MgO2Sn, two-dimensional (2D) nanosheet, -2% in-plane biaxial strain / DFT-LDA (remark: doubtful: it relaxed to a cell whose proportions differ from the given one's by over 8%) / hole mass (harmonic mean over directions) 1.504 m_e / energy relative to the unstrained cell 5.703 meV/atom / mean in-plane stress, positive in tension -3.639 N/m
ordered Cd0.875Zn0.125Se (P3m1) / HSE06@PBE / calculated smallest direct gap 1.392 eV
wurtzite boron phosphide, biaxially strained by -1% in the (0001) plane / DFT (r2SCAN) / calculated band gap 1.06 eV [experimental value: unstrained BP (zinc blende, F-43m): band gap = 2.0 eV]
Be5Hg2S6Te (R3m) / PET-OMat-S (machine-learned potential) / formation energy -0.56 eV per atom
Nb2O6PbSr (P4/mmm), biaxially strained by +3% in the (001) plane / DFT (PBE) / lattice constant a 4.191 Å / lattice constant c 8.024 Å / density 6.795 g/cm³ / mean distance to the nearest neighbour 2.219 Å / shortest distance from Pb to its first shell of neighbours 2.929 Å / longest distance from Pb to its first shell of neighbours 2.963 Å
O8SiZr3 (R-3m) / DFT (PBEsol) / calculated smallest direct gap 2.413 eV
MoSeTe (P-6m2) / r2SCAN+rVV10 / hole mass (harmonic mean over directions) 0.988 m_e
ordered W0.5Mo0.5Se0.5Te1.5 (P3m1), pressure: 1 GPa / GW (G0W0@PBE) (remark: doubtful) / calculated band gap 0.91 eV